Calculated properties

C14H12AgN3O5 (P-1, #2) / r²SCAN+rVV10 / average volume per atom: 9.7 Å3/atom
CsPuVI6 (P312) / r²SCAN+U / Pu magnetic moment: 4.94 μB / V magnetic moment: 2.72 μB / I magnetic moment: -0.03 μB
Ho6MnBi2 (P-62m) / r²SCAN+rVV10 / Bi 6p PDOS per atom integrated over occupied states: 3.8 / Bi 6p-band center vs. EF (occupied states): -3.24 eV
C2H8Cl2N4NiS2 (Cc) / r²SCAN+rVV10 / Ni 3d PDOS per atom integrated over occupied states: 8.4 / occupied Ni 3d band center relative to the valence band maximum: -2.31 eV / C 2p PDOS per atom integrated over occupied states: 1.9 / occupied C 2p band center relative to the valence band maximum: -6.52 eV / N 2p PDOS per atom integrated over occupied states: 4.1 / occupied N 2p band center relative to the valence band maximum: -6.31 eV
LiPaSe4Tl2 (P2/m, #10) / r²SCAN+rVV10 shifted to the HSE06 gap / n (λ = 589 nm, E at 31° to a): 2.90 / b-axis refractive index at 589 nm: 3.04 / principal index of refraction at λ = 589 nm with vibration direction 14° from c: 3.36
Ni7P3 (R-3, #148) / r²SCAN / formation enthalpy: -0.46 eV/atom
InP2RbS7 (C2, #5) / r²SCAN+rVV10 / Rb 4p PDOS per atom integrated over occupied states: 6.0 / occupied Rb 4p band center relative to the valence band maximum: -10.00 eV / In 5s PDOS per atom integrated over occupied states: 0.9 / occupied In 5s band center relative to the valence band maximum: -5.99 eV / In 5p PDOS per atom integrated over occupied states: 1.6 / P 3p PDOS per atom integrated over occupied states: 2.8
C20H15AuN2Sn (C2/c, #15) / r²SCAN+rVV10 / single-crystal elastic constant C11: 14.9 GPa / single-crystal elastic constant C12: 11.4 GPa / single-crystal elastic constant C13: 12.7 GPa / single-crystal elastic constant C22: 20.2 GPa / single-crystal elastic constant C23: 8.9 GPa / single-crystal elastic constant C33: 50.2 GPa
La5Li3O12Sr3 (Pm, #6) / r²SCAN / La 5d PDOS per atom integrated over occupied states: 1.2 / occupied La 5d band center relative to the valence band maximum: -1.92 eV / La 4f PDOS per atom integrated over occupied states: 0.2 / occupied La 4f band center relative to the valence band maximum: -1.08 eV / O 2p PDOS per atom integrated over occupied states: 5.0 / occupied O 2p band center relative to the valence band maximum: -1.31 eV
NbMo2Se4S2 (R3m) / r²SCAN+rVV10 / single-crystal elastic constant C11: 183 GPa / single-crystal elastic constant C12: 56.7 GPa / single-crystal elastic constant C13: 11.5 GPa / single-crystal elastic constant C33: 49.2 GPa / single-crystal elastic constant C44: 12.1 GPa / single-crystal elastic constant C14: 1.4 GPa
AgBO4Zn2 (I-42m, #121) / r²SCAN / magnitude of e²qQ/h at the O site: 3.54 MHz / max. NQR freq. (O): 0.954 MHz
K2H2Po (C2/c) / r²SCAN+rVV10 / formation enthalpy: -0.65 eV/atom
Al3Pt2Zn (Pmc21, #26) / r²SCAN / reflection dip wavelength λ_dip: 530 nm / reflectivity at the dip: 44 %
Au2Pd3Zr (Cmmm, #65) / r²SCAN / imaginary part of the dielectric constant due to interband transitions at 3 eV: 21 / imaginary part of the dielectric constant due to interband transitions at 5 eV: 6.8
Mo2NiP (C2/m, #12) / r²SCAN / modulus of rigidity (G): 100 GPa / Young's modulus of elasticity: 267 GPa / Poisson's ratio (μ): 0.33 / density: 8.97 g cm⁻³ / modulus of hydrostatic compression: 264 GPa / A^U: 0.52
Mg2ScSn2 (Cmcm, #63) / r²SCAN / average Bader volume of Sc: 13.5 Å^3 / average Bader volume of Mg: 13.2 Å^3 / average Bader volume of Sn: 36.9 Å^3
Al2AuBaGe (I4mm, #107) / r²SCAN / volume-normalised absorption cross-section of a small spherical particle in water over 400–700 nm: 12 μm²/μm³ / volume-normalised absorption cross-section of a small spherical particle in water over 700–1350 nm: 7.2 μm²/μm³
LaMn4O10Sr3 (Pm, #6) / r²SCAN+U / average volume per atom: 12.9 Å3/atom
Cs3O8PuY3 (R-3m, #166) / r²SCAN+U / Pu 5f PDOS per atom integrated over occupied states: 4.8 / occupied Pu 5f band center relative to the valence band maximum: -1.20 eV / O 2p PDOS per atom integrated over occupied states: 5.0 / occupied O 2p band center relative to the valence band maximum: -2.34 eV
SrMg2Au4Al (R-3m) / r²SCAN / average volume per atom: 20.7 Å3/atom
KLi2O4V (I-42m, #121) / r²SCAN / nearest-neighbour V–O distance: 1.72 Å / nearest-neighbour Li–O distance: 2.08 Å / nearest-neighbour K–O distance: 2.58 Å
In4Mg2ScSr (R-3m, #166) / r²SCAN / imaginary part of the dielectric constant due to interband transitions at 3 eV: 15 / imaginary part of the dielectric constant due to interband transitions at 5 eV: 4.6
CuLa2Te (Cmcm, #63) / r²SCAN+rVV10 (remark: metallic, and in good metals electrons carry most of the heat) / bulk-to-shear modulus ratio: 2.39 / longitudinal elastic wave velocity (vl): 3.61 km s⁻¹ / shear-wave speed cs: 1.87 km s⁻¹ / mean sound velocity vm: 2.10 km s⁻¹ / T_Debye: 203 K / minimum lattice thermal conductivity: 0.43 W/(m K)
Cs2CaCdI6 (P-3m1) / r²SCAN+rVV10 / E_above_hull: 7 meV atom⁻¹ / cohesive energy: 2.88 eV/atom / density: 4.57 g cm⁻³ / formation enthalpy with spin-orbit coupling: -1.487 eV/atom